CCSD(T) with measured sublimation enthalpies and rev-vdW-DF2's formation energy of the solid gives the reaction Ru(dmbd)(CO)3(g) + AlH(CH3)2(g) → RuAl(s) + 25/14 CHCCCH(g) + 3 CO(g) + 5 H2(g) + 6/7 CH4(g) (dmbd: 2,3-dimethylbutadiene) a 298 K reaction enthalpy of 8.03 eV. HSE06 on r2SCAN geometries predicts that Te-doped AlAs (F-43m, 3.4×10²⁰ cm⁻³, 1.56% of As sites substituted) (periodic array of neutral dopants, at the undoped r2SCAN lattice, no spin-orbit coupling) (remark: this method missed its lab check) has a Drude effective mass of the dopant-free host with as many conduction electrons, modelled with rigid bands of 0.366 m_0 and an unscreened plasma energy of the undoped host in the rigid-band approximation at the same electron concentration of 1.13 eV.